formula & functional & remark & result \\
\hline
melt-quenched amorphous Ge–As–Se–S (29 at.% Ge, 22 at.% As, 27 at.% Se and 22 at.% S) & r2SCAN+rVV10 & a learned potential made the glass & average Born dynamical charge of arsenic 0.25 e; average Born dynamical charge of germanium 2.28 e; average Born dynamical charge of sulfur -1.65 e; average Born dynamical charge of selenium -1.36 e \\
melt-quenched amorphous TiNbSiOx (Ti:Nb:Si = 51:39:10) & r2SCAN+rVV10 & a learned potential made the glass & average Born dynamical charge of niobium 6.25 e; average Born dynamical charge of oxygen -2.50 e; average Born dynamical charge of silicon 4.22 e; average Born dynamical charge of titanium 5.24 e \\
melt-quenched amorphous AlSiMgSrOx (Al:Si:Mg:Sr = 41:26:19:14) & r2SCAN+rVV10 & a learned potential made the glass & average Born dynamical charge of aluminum 2.60 e; average Born dynamical charge of magnesium 2.01 e; average Born dynamical charge of oxygen -1.76 e; average Born dynamical charge of silicon 2.98 e; average Born dynamical charge of strontium 2.43 e \\
melt-quenched amorphous AlMgO (atomic ratio Al:Mg:O = 28.6:14.3:57.1) & r2SCAN+rVV10 & a learned potential made the glass & average Born dynamical charge of aluminum 2.65 e; average Born dynamical charge of magnesium 1.99 e; average Born dynamical charge of oxygen -1.82 e \\
melt-quenched amorphous TaZrYScOx (Ta:Zr:Y:Sc = 34:30:20:16) & r2SCAN+rVV10 & a learned potential made the glass & average Born dynamical charge of oxygen -2.48 e; average Born dynamical charge of scandium 3.84 e; average Born dynamical charge of tantalum 5.73 e; average Born dynamical charge of yttrium 3.97 e; average Born dynamical charge of zirconium 5.17 e \\
melt-quenched amorphous GaSnOx (Ga:Sn = 87:13) & r2SCAN+rVV10 & a learned potential made the glass & average Born dynamical charge of gallium 2.99 e; average Born dynamical charge of oxygen -1.99 e; average Born dynamical charge of tin 4.02 e \\
amorphous Si82Mg18 oxynitride with 15% N & r2SCAN+rVV10 & a learned potential made the glass; the cells have voids & average Born dynamical charge of magnesium 2.02 e; average Born dynamical charge of nitrogen -2.00 e; average Born dynamical charge of oxygen -1.70 e; average Born dynamical charge of silicon 3.15 e \\
melt-quenched amorphous Ge–Te–Se (48 at.% Ge, 29 at.% Te and 23 at.% Se) & r2SCAN+rVV10 & a learned potential made the glass & average Born dynamical charge of germanium 2.18 e; average Born dynamical charge of selenium -2.15 e; average Born dynamical charge of tellurium -1.92 e \\
melt-quenched amorphous AlTiBaOx (Al:Ti:Ba = 68:19:13) & r2SCAN+rVV10 & a learned potential made the glass & average Born dynamical charge of aluminum 2.80 e; average Born dynamical charge of barium 2.71 e; average Born dynamical charge of oxygen -1.99 e; average Born dynamical charge of titanium 4.06 e \\
melt-quenched amorphous Hf-Al-O-N (cation ratio Hf:Al = 58:42, N/(N+O) = 0.07) & r2SCAN+rVV10 & a learned potential made the glass & average Born dynamical charge of aluminum 2.93 e; average Born dynamical charge of hafnium 4.77 e; average Born dynamical charge of nitrogen -2.80 e; average Born dynamical charge of oxygen -2.28 e \\
melt-quenched amorphous BaBSiOx (Ba:B:Si = 40:34:26) & r2SCAN+rVV10 & a learned potential made the glass & average Born dynamical charge of boron 2.00 e; average Born dynamical charge of barium 2.63 e; average Born dynamical charge of oxygen -1.77 e; average Born dynamical charge of silicon 3.07 e \\
melt-quenched amorphous indium aluminum oxide (Al/(In+Al) = 0.33) & r2SCAN+rVV10 & a learned potential made the glass & average Born dynamical charge of aluminum 2.79 e; average Born dynamical charge of indium 3.21 e; average Born dynamical charge of oxygen -2.06 e \\
amorphous Si50Ba25P25 oxide & r2SCAN+rVV10 & a learned potential made the glass & average Born dynamical charge of barium 2.64 e; average Born dynamical charge of oxygen -1.66 e; average Born dynamical charge of phosphorus 3.37 e; average Born dynamical charge of silicon 3.20 e \\
melt-quenched amorphous SiAlNaOx (Si:Al:Na = 73:15:12) & r2SCAN+rVV10 & a learned potential made the glass; the cells have voids & average Born dynamical charge of aluminum 2.60 e; average Born dynamical charge of sodium 1.10 e; average Born dynamical charge of oxygen -1.60 e; average Born dynamical charge of silicon 3.11 e \\
amorphous Si20Ge14Se50S16 & r2SCAN+rVV10 & a learned potential made the glass & average Born dynamical charge of germanium 2.26 e; average Born dynamical charge of sulfur -1.40 e; average Born dynamical charge of selenium -1.10 e; average Born dynamical charge of silicon 2.30 e \\
melt-quenched amorphous Sn–Sb–Se (8 at.% Sn, 27 at.% Sb and 65 at.% Se) & r2SCAN+rVV10 & a learned potential made the glass & average Born dynamical charge of antimony 3.20 e; average Born dynamical charge of selenium -1.77 e; average Born dynamical charge of tin 3.58 e \\
melt-quenched amorphous HfTaOx (Hf:Ta = 57:43) & r2SCAN+rVV10 & a learned potential made the glass & average Born dynamical charge of hafnium 5.18 e; average Born dynamical charge of oxygen -2.44 e; average Born dynamical charge of tantalum 5.74 e \\
melt-quenched amorphous SiTiAlOx (Si:Ti:Al = 88:7:5) & r2SCAN+rVV10 & a learned potential made the glass & average Born dynamical charge of aluminum 2.49 e; average Born dynamical charge of oxygen -1.66 e; average Born dynamical charge of silicon 3.28 e; average Born dynamical charge of titanium 3.70 e \\
melt-quenched amorphous zinc gallium indium oxide (Zn0.67Ga0.26In0.07O1.165) & r2SCAN+rVV10 & a learned potential made the glass & average Born dynamical charge of gallium 2.83 e; average Born dynamical charge of indium 3.13 e; average Born dynamical charge of oxygen -2.02 e; average Born dynamical charge of zinc 2.09 e \\
melt-quenched amorphous HfAlSiOx (Hf:Al:Si = 52:31:17) & r2SCAN+rVV10 & a learned potential made the glass & average Born dynamical charge of aluminum 2.96 e; average Born dynamical charge of hafnium 4.76 e; average Born dynamical charge of oxygen -2.16 e; average Born dynamical charge of silicon 3.48 e \\
amorphous B60H34Si6 at 1.976 g/cm³ & r2SCAN+rVV10 & a learned potential made the glass & average Born dynamical charge of boron -0.03 e; average Born dynamical charge of hydrogen -0.31 e; average Born dynamical charge of silicon 2.32 e \\
melt-quenched amorphous ZrAlLaTiOx (Zr:Al:La:Ti = 36:26:26:12) & r2SCAN+rVV10 & a learned potential made the glass & average Born dynamical charge of aluminum 2.90 e; average Born dynamical charge of lanthanum 4.21 e; average Born dynamical charge of oxygen -2.40 e; average Born dynamical charge of titanium 4.48 e; average Born dynamical charge of zirconium 4.88 e \\
melt-quenched amorphous SiPBOx (Si:P:B = 69:16:15) & r2SCAN+rVV10 & a learned potential made the glass; the cells have voids & average Born dynamical charge of boron 2.24 e; average Born dynamical charge of oxygen -1.56 e; average Born dynamical charge of phosphorus 3.40 e; average Born dynamical charge of silicon 3.25 e \\
melt-quenched amorphous As–Se–S (22 at.% As, 49 at.% Se and 29 at.% S) & r2SCAN+rVV10 & a learned potential made the glass & average Born dynamical charge of arsenic 1.66 e; average Born dynamical charge of sulfur -0.77 e; average Born dynamical charge of selenium -0.33 e \\
melt-quenched amorphous SiTeS (atomic ratio Si:Te:S = 20:50:30) & r2SCAN+rVV10 & a learned potential made the glass & average Born dynamical charge of sulfur -1.53 e; average Born dynamical charge of silicon 2.53 e; average Born dynamical charge of tellurium -0.09 e \\